Calculated properties

With HSE06 on r2SCAN+rVV10 geometries, we obtain for a free-standing (111) film of 2 cation layers cut from polar orthorhombic (Pca21) HfO2 (polar axis c, in-plane lattice relaxed, with areas as cut, bare, faces named by its polarization as cut) (remark: not checked against measurements; the film left that phase as it relaxed, and what it became depends on the search) an excess energy per surface area (mean of both faces, relative to the crystal) of 0.850 J/m², an energy relative to the bulk monoclinic (P21/c) phase of 668.4 meV per cation and a vacuum level at the polarization's positive face minus that at its negative face of 0.00 eV.

Calculations on an unsupported 5-cation-layer (111) slab cleaved from ferroelectric o-ZrO2 (Pca21) (peroxide-type oxygen adsorption on both sides, 4 O per side per 46 Å² cell, polar c-axis) with r2SCAN+rVV10 (remark: not checked against measurements; includes the effect of the field from its faces' net charge) yield an excess energy per surface area (mean of both faces, relative to the crystal and free O2 at 0 K) of 2.178 J/m², an energy relative to the bulk monoclinic (P21/c) phase and free O2 at 0 K of 656.8 meV per cation and an energy change from the bare film (per O added as a peroxide, taking up O2, negative if favorable) of 0.421 eV.

With r2SCAN on r2SCAN+rVV10 geometries, we obtain for an unsupported 8-cation-layer (011) slab cleaved from ferroelectric o-Hf0.5Zr0.5O2 (Pca21) (polar axis: c, ordering: alternate Hf and Zr planes, adsorbate loading per face: 1 NH3 per 37 Å²) (remark: not checked against measurements; includes the effect of the field from its faces' net charge; it may have no barrier to the lower form; only metastable) an excess energy per surface area (mean of both faces, relative to the crystal and free NH3 at 0 K) of 1.239 J/m² and an energy relative to the bulk monoclinic (P21/c) phase and free NH3 at 0 K of 416.8 meV per cation.